Computed values

* V_O + NH complex near the a-Al2O3/a-InGaZn4O7 interface, depth in a-Al2O3 = 0.2 Å, relative to interface 1: hybrid DFT (HSE06) (remark: one site in one model; the passivant doesn't stay bonded at the defect; this method missed its lab check) isotropic hyperfine coupling constant A_iso of the 14N nucleus with the most spin density, charge state +1 22.0 MHz
* V_O with added N near the a-SiO2/a-InGaZnO4 interface (model 2), depth in a-InGaZnO4 = 0.5 Å, relative to interface 1: hybrid DFT (HSE06) (remark: one site in one model; this method missed its lab check) isotropic hyperfine coupling constant A_iso of the 14N nucleus with the most spin density, charge state +2 37.1 MHz
* O vacancy with one extra N atom near the interface between (001)-oriented bixbyite In2O3 and an amorphous Al2O3 overlayer, located in bixbyite-type In2O3 at a distance of 2.4 Å from interface 1: hybrid DFT (HSE06) (remark: one site in one model; this method missed its lab check) isotropic hyperfine coupling constant A_iso of the 14N nucleus with the most spin density, charge state 0 23.9 MHz
* an O vacancy with added N near the interface of amorphous Al2O3 on amorphous InGaZnO4, 0.2 Å into the amorphous InGaZnO4 from interface 1: hybrid DFT (HSE06) (remark: one site in one model; this method missed its lab check) isotropic hyperfine coupling constant A_iso of the 14N nucleus with the most spin density, charge state 0 27.7 MHz
* O-deficient site (V_O) with added N close to the a-Al2O3/a-InGa3Zn2O8 interface, depth in a-InGa3Zn2O8 = 4.9 Å, relative to interface 1: hybrid DFT (HSE06) (remark: one site in one model; this method missed its lab check) isotropic hyperfine coupling constant A_iso of the 14N nucleus with the most spin density, charge state 0 28.9 MHz